{"compound": "VGaO3", "space_group": "P63/mmc", "system": "(10-10) surface, 5.5 Å film", "method": "HSE06", "net magnetic moment [μB per atom]": 0.40}
{"compound": "K₂Li₂RhO₄", "space_group": "C2/m", "method": "r²SCAN", "lattice constant a [Å]": 11.65, "lattice constant b [Å]": 3.233, "lattice constant c [Å]": 5.963}
{"compound": "Ge₂Si₇C", "space_group": "R3m", "method": "r2SCAN-L", "density of states within about 0.4 eV of the Fermi level [states/eV per atom]": 0.057}
{"compound": "TaMn₂Ga", "space_group": "P4/mmm", "system": "Sc substitutional on Ta, on 1 of 8 sublattice sites", "method": "PBEsol+DMFT", "largest lasting moment of a d shell in the paramagnet [μB]": 1.454, "largest instantaneous moment of a d shell [μB]": 2.376}
{"compound": "Ca₃Cu₄Si₂", "space_group": "C2/m", "system": "(010) face, 4.0 Å thin film", "method": "PET-OMat-S (machine-learned potential)", "surface energy [J/m²]": 0.91}
{"compound": "B-Ta2O5", "space_group": "C2/c", "system": "Ge substituting for Ta, 1 in 8", "method": "r²SCAN", "substitution energy [eV]": 7.31}
{"compound": "In₂Al₃P₅", "space_group": "I-4m2", "system": "S substitutional on P (next to 4 In), on 1 of 25 sublattice sites", "method": "r2SCAN+D3(BJ)-ATM", "substitution energy [eV]": 0.27}
{"compound": "CsLaSTe", "space_group": "R3m", "system": "(11-20) face, 4.5 Å thin film", "method": "HISS", "electron affinity [eV]": 1.90}
{"compound": "Al6As5N", "space_group": "P31m", "method": "PET-OMAD-S (machine-learned potential)", "bulk modulus [GPa]": 79}
{"compound": "BiAsSe", "space_group": "Pnma", "system": "(110) face, 5.2 Å thin film", "method": "r²SCAN", "mean distance to the nearest neighbour [Å]": 2.548, "distance between the film's outermost nuclei [Å]": 3.629, "shortest distance between two atoms [Å]": 2.370}
{"compound": "4H-ZnS", "space_group": "P63mc", "system": "Pb substituting for Zn (site 1 of 2), 1 in 16", "method": "HSE06", "remark": "doubtful: it includes the strain energy of another functional's geometry", "substitution energy [eV]": 2.34}
{"compound": "TiNbCAs", "space_group": "P-3m1", "system": "(11-20) surface, 6.5 Å film", "method": "PBEsol", "surface energy [J/m²]": 2.50}
{"compound": "Y₂PtSi₃", "space_group": "P6/mmm", "method": "r²SCAN", "lattice constant a [Å]": 8.100, "lattice constant c [Å]": 4.115}
{"compound": "Ca₂W₂N₅", "space_group": "C2/m", "method": "PET-OMat-S (machine-learned potential)", "formation energy [eV per atom]": -0.83}
{"compound": "YSc₄AlN₆", "space_group": "P3m1", "system": "neutral Y-on-Al antisite, pure-element reservoirs, 48-atom supercell", "method": "OFR2", "remark": "doubtful: it includes the strain energy of another functional's geometry", "formation energy [eV]": -0.56}
{"compound": "Cd₂Hg₂ZnSe₄S", "space_group": "Cm", "method": "HSE06", "density [g/cm³]": 6.351, "mean distance to the nearest neighbour [Å]": 2.557, "lattice constant a [Å]": 14.12, "lattice constant b [Å]": 4.234, "lattice constant c [Å]": 10.44, "β of the conventional cell [°]": 119.4}
{"compound": "CoGaSn", "space_group": "F-43m", "system": "Zn substituting for Ga, 1 in 8", "method": "LDA", "remark": "doubtful: it includes the strain energy of another functional's geometry", "substitution energy [eV]": 0.42}
{"compound": "InSeO₃F", "space_group": "P-1", "system": "(001) face, 13.0 Å thin film", "method": "PBEsol", "surface energy [J/m²]": 0.28}
{"compound": "Ru₈CoRhNi₆", "space_group": "Cm", "method": "PET-OMat-S (machine-learned potential)", "bulk modulus [GPa]": 241}
{"compound": "CaTiF6", "space_group": "C2/m", "system": "(100) surface, 12.3 Å film", "method": "LAK", "calculated band gap [eV]": 5.28}
{"compound": "Hf₃TiS₈", "space_group": "P2", "system": "Bi substitutional on Hf (site 2 of 3), on 1 of 6 sublattice sites", "method": "MS0", "remark": "doubtful: it includes the strain energy of another functional's geometry", "substitution energy [eV]": 4.98}
{"compound": "CaMg₃", "space_group": "P6₃/mmc", "system": "(10-11) face, 15.7 Å thin film", "method": "MS-PBEl", "remark": "doubtful: it includes the strain energy of another functional's geometry", "surface energy [J/m²]": 0.63}
{"compound": "HfO₂", "space_group": "P4₂/nmc", "system": "Gd substitutional on Hf, on 1 of 8 sublattice sites", "method": "PBEsol", "substitution energy [eV]": 2.42}
{"compound": "CsIn₅S₈", "space_group": "C2/m", "method": "sX-LDA", "calculated widest gap near the Fermi level [eV]": 1.903, "calculated gap between filled and empty levels [eV]": 1.903}